CdSnSbP (Cc) was studied in HSE06, where its cell volume per atom equals 29.8 Å^3/atom.
La2InTe (R-3m) was studied in r2SCAN, at 300 K with vibrations, where its equilibrium volume at 300 K (r2SCAN + phonons) equals 35.42 Å^3/atom.
NaCu3Al9 (C2/m) was studied in r²SCAN, where its K0 equals 91 GPa.
Within r²SCAN, Ti4Ta3Ni (Im-3m) is found to have a shear modulus of 43 GPa and a Young's modulus (Y) of 117 GPa.